First-principles data

crystal & symmetry & system & functional & remark & result & observed \\
\hline
MgSc4PtCu2 & R-3m & (10-10) surface, 6.7 Å film & HSE06 & doubtful: it includes the strain energy of another functional's geometry & surface energy 1.39 J/m² & - \\
Au1 Cu1 O2 & P6_3/mmc, no. 194 & N_O, 1 in every 16 substituted & HISS & - & net spin moment of the cell 14.54 μB; largest spin moment on one atom 1.068 μB & - \\
dinickel germanide & P6_3/mmc, no. 194 & Mn_Ge, 25% Mn substitution & HSE06 & - & largest spin moment on one atom 4.019 μB & - \\
Pt3Ni3Ge2Si4 & Pmm2 & Ga substituting for Si (site 3 of 4), 1 in 16 & PBEsol & - & substitution energy -0.16 eV & - \\
gallium arsenide & P4_2/mnm, no. 136 & (100) face, 17.3 Å thick layer & r2SCAN & - & surface energy 0.46 J/m² & GaAs (zinc-blende, F-43m): surface energy = 0.86 J/m² ((110) face) \\
Ba1 Rb2 Se4 Sn2 & C2/m, no. 12 & - & HSE12 & - & calculated smallest direct gap 1.387 eV & - \\
Ca1 S5 Sr4 & I4/mmm, no. 139 & (100) face, 4.2 Å thick layer & r²SCAN+rVV10 & - & calculated smallest direct gap 3.125 eV & - \\
C1 N4 Nb1 Zr4 & Cm, no. 8 & neutral N_i, 30-atom supercell, referenced to the pure elements & HSE06 & doubtful: it includes the strain energy of another functional's geometry & formation energy 2.49 eV & - \\
F1 H3 N4 Zn8 & C222, no. 21 & - & PBEsol & - & electron effective mass 0.25 electron masses & - \\
Al3 Cu1 Nb2 & P6_3/mmc, no. 194 & (10-10) face, 4.4 Å thick layer & r2SCAN & doubtful: the k-mesh, or the interpolation on it, may be too coarse & work function 4.24 eV & - \\
Ag1 Au8 Pd2 & C2/m, no. 12 & (100) face, 14.0 Å thick layer & PBEsol & - & surface energy 1.56 J/m² & - \\
As1 Ge8 P7 Ru2 & P1, no. 1 & distant pair & r²SCAN-L & - & calculated widest gap near the Fermi level 1.097 eV; calculated gap between filled and empty levels 1.097 eV & - \\